DFT results

Compound	Case	Theory	Remark	Stable charge with the Fermi level at the VBM of amorphous HfO2 [e]	Stable charge with the Fermi level at the CBM of amorphous HfO2 [e]
an O vacancy near the interface of amorphous HfO2 on amorphous Al2O3	4.2 Å into the amorphous Al2O3 from interface 2, at a site bonded to 3 Al	hybrid DFT (HSE06)	one site in one model; shallow levels aren't counted; a nearby site is lower; a lower state of another sort isn't counted; a lower structure may be missing	2	0.00
interstitial-type H defect near the boundary of non-crystalline HfO2 on non-crystalline SiO2	4.0 Å into the amorphous HfO2 from interface 2, bonded to 1 O at charge +1, bonded to 3 Hf at charge -1	TASK	one site in one model; shallow levels aren't counted; its depth differs with its charge	1	-1